Computed values

## low-density amorphous InGaZnO4 (mass density 5.24 g/cm³) containing an H_i defect, 168-atom sample no. 3, Fermi level at the conduction band minimum, against ½H2
HSE06 (relaxed in HSE06) results
remark: a learned potential made the glass; the activation energy is too high, to judge by measurements
lowest formation energy plus long-range migration barrier (charge +1): 0.15 eV